Computed values

Formula & Case & Theory & Remark & Harmonic free energy of adsorption at 10 Pa (200 °C) [eV] & Harmonic free energy of adsorption at 10 Pa (300 °C) [eV] & Harmonic free energy of adsorption at 10 Pa (400 °C) [eV] \\
\hline
CH$_{3}$OH adsorbed on the Al/Ru-terminated RuAl(110) surface & - & optB88-vdW//rev-vdW-DF2 & the same calculation in rev-vdW-DF2 missed its lab check on binding energies & 0.47 & 0.70 & 0.93 \\
Al(CH3CH(CH2)CH3)2(Me-amd) adsorbed on Al/Cu-terminated θ-CuAl2(101) & Me-amd: N,N'-dimethylacetamidinate & r2SCAN+rVV10//rev-vdW-DF2 & the same calculation in rev-vdW-DF2 missed its lab check on binding energies & -0.18 & 0.14 & 0.47 \\
N(CH3)3 adsorbed on Al-terminated D023-ZrAl3(110) & - & rev-vdW-DF2 & this method missed its lab check on binding energies & 0.13 & 0.38 & 0.62 \\
Rh(C$_{2}$H$_{4}$)$_{2}$(acac)/Rh(100) adsorption system & acac: acetylacetonate & optB88-vdW//rev-vdW-DF2 & the same calculation in rev-vdW-DF2 missed its lab check on binding energies & -1.48 & -1.16 & -0.83 \\
CO adsorbate on NiAl(100), Al-terminated & - & optB88-vdW//rev-vdW-DF2 & the same calculation in rev-vdW-DF2 missed its lab check on binding energies & -0.61 & -0.35 & -0.10 \\